DFT results

We ran DFT (PBEsol) on a neutral vacancy on the Mn sublattice (V(Mn)) in PdIrMn2 in No. 12 (32-atom supercell, elemental reference states) and found that its energy of formation is 1.49 eV.